{"compound": "Co3Ni", "space_group": "P63/mmc", "method": "r2SCAN", "total magnetic moment per atom [μB per atom]": 1.51}
{"compound": "gadolinium arsenate (GdAsO4)", "space_group": "I41/amd", "method": "r2SCAN", "total magnetic moment per atom [μB per atom]": 0.00}
{"compound": "Bi2CsSe2Y3", "space_group": "R-3m", "method": "r2SCAN+rVV10", "total magnetic moment per atom [μB per atom]": 0.00}
{"compound": "BeCd2Te4Zn", "space_group": "Pc", "method": "PBEsol", "total magnetic moment per atom [μB per atom]": 0.00}
{"compound": "AsCu3MoSe3", "space_group": "Imm2", "method": "r2SCAN", "total magnetic moment per atom [μB per atom]": 0.00}
{"compound": "BaSc2Cu9", "space_group": "R-3m", "method": "r2SCAN", "total magnetic moment per atom [μB per atom]": 0.00}
{"compound": "ilmenite-type zinc metagermanate", "method": "r2SCANh", "total magnetic moment per atom [μB per atom]": 0.00}
{"compound": "C6Nb5Sc", "space_group": "C2/m", "method": "r2SCAN", "total magnetic moment per atom [μB per atom]": 0.00}